Computed values

orthorhombic LiLa₂O₃H (010) [Immm, No. 71], 5.6 Å thick layer; DFT (PBEsol); calculated smallest direct gap: 1.411 eV
monoclinic MgCd₂O₃ (magnesium cadmium oxide) [Cc, No. 9]; HSE06 hybrid DFT; calculated smallest direct gap: 2.008 eV
tetragonal SrGaAlSe₄ (strontium gallium aluminum selenide) [P4/nbm, No. 125], (100) facet, 7.7 Å thick layer; HISS; calculated smallest direct gap: 3.907 eV
orthorhombic LaYSc₂O₆ (lanthanum yttrium scandium oxide) [Pmn2₁, No. 31]; DFT (PBEsol); calculated smallest direct gap: 4.180 eV
monoclinic ordered Cd₀.₆Zn₀.₄S (100) [C2, No. 5], 4.5 Å thick layer; r2SCAN meta-GGA; calculated smallest direct gap: 2.641 eV
CsRbH2Cl4 [I422]; HISS+SOC; calculated smallest direct gap: 7.136 eV
monoclinic GeSbSe [C2/m, No. 12]; HSEsol; calculated smallest direct gap: 1.138 eV
orthorhombic GaSBr [Pmn2₁, No. 31], sheet, 3L; r2SCAN+D3(BJ); calculated smallest direct gap: 2.723 eV